Compound & Space group & Case & Theory & Remark & Result & measured \\
\hline
Zr2Hf2C3 & P-1 & O_{C} defect (next to 3 Hf and 3 Zr), 1 out of 12 & r²SCAN & - & D(E) averaged from about 0.4 eV below to about 0.4 eV above E_F 0.335 states/eV per atom & - \\
rutile MgF2 & P42/mnm & (101) surface, 12.8 Å film & r²SCAN & - & valence band maximum below the vacuum level 8.8 eV & - \\
hcp Co & P63/mmc & Sn substituting for Co, 1 in 36 & SevenNet-l3i5 (machine-learned potential) & - & energy of substitution 0.5 eV & - \\
Al4Ti8C3N & P2/m & N_{i}⁰ defect, supercell size: 32 atoms & HSE06 & - & D(E) averaged from about 0.4 eV below to about 0.4 eV above E_F 0.274 states/eV per atom & - \\
Pt2AgSe3 & P-3m1 & - & HSE06 & - & calculated largest energy gap near the Fermi level 0.615 eV; calculated energy of the lowest unoccupied state relative to the highest occupied state 0.615 eV & - \\
WMnAl2O8 & Cmmm & Mn_{Al}⁰ defect, supercell size: 48 atoms, reference: pure elements & r²SCAN+rVV10 & - & E_f 2.9 eV & - \\
BiMgO3 & R3 & Li_{Mg} defect (site 1 of 2), 1 out of 8 & PET-OMat-S (machine-learned potential) & - & energy of substitution 2.5 eV & - \\
greenockite (CdS) & - & Ir_{Cd} defect, 1 out of 18 & AM05 & - & total spin moment m_s of the cell 3.001 Bohr magnetons; largest local magnetic moment (spin contribution) 1.629 Bohr magnetons & - \\
orthorhombic perovskite ZrSrO3 & Pnma & Mo_{Zr} defect, Mo doping level: 12.5% & HSE06 & - & calculated largest energy gap near the Fermi level 2.183 eV; calculated energy of the lowest unoccupied state relative to the highest occupied state 1.709 eV; total spin moment m_s of the cell 2 Bohr magnetons & - \\
Cs2PbCl6 & P-3m1 & - & HSE06 & - & calculated direct band gap 2.791 eV & - \\
Bi2Te3 & Pnma & 2D sheet, 1L & TM & - & valence band maximum below the vacuum level 5.3 eV & Bi2Te3 (R-3m): ionisation energy = 5.3 eV (photoemission threshold) \\
FrCdCl3 & Pm-3m & neutral Cd interstitial, 40-atom cell & r²SCAN & - & maximum displacement of a host atom from its unrelaxed position 0.579 angstrom & - \\
HfCu2Se3 & P21/m & 2D sheet, 2-layer & HISS+SOC & - & calculated bandgap energy 1.4 eV & - \\
RuCuGa2 & P4/mmm & (110) surface, 6.6 Å film & WC & - & vacuum work function 4.7 eV & - \\
Sr2SnO4 & Cmce & Re substituting for Sn, 1 in 4 & r²SCAN+rVV10 & - & calculated energy of the lowest unoccupied state relative to the highest occupied state 1.571 eV & - \\
TiVO4 & P212121 & - & HSE06 & doubtful: it includes the strain energy of another functional's geometry & enthalpy of formation -2.9 eV atom⁻¹ & - \\